With r²SCAN+rVV10, we obtain for the reconstructed clean β-Si3N4(0001) surface after replacement of 2.0 N atoms per nm² with 3 Cl each (1.50 nm² surface cell) (remark: a rebuilt layer, which a real surface needn't reach) a number of broken back bonds in the cell of 6.
With r²SCAN+rVV10, we obtain for Si(111), with one H on each top Si atom, after replacing 5.2 H per nm² by F (1.15 nm² cell) a number of broken back bonds in the cell of 0.0.
With r²SCAN+rVV10, we obtain for initially bare Cu(110), after adsorbing 16.7 N per nm² (0.72 nm² cell) (remark: a rebuilt layer, which a real surface needn't reach; the slab may be too thin) a number of broken back bonds in the cell of 46.
With r²SCAN+rVV10, we obtain for the (0001) surface of GaN, three quarters of its topmost gallium atoms capped by OH and the remainder by H2O, following adsorption of 3.8 HCl per square nanometer (1.05 nm² surface cell) (remark: a rebuilt layer, which a real surface needn't reach; the polar slab has an unscreened field; the starting surface has a lower form) a number of broken back bonds in the cell of 3.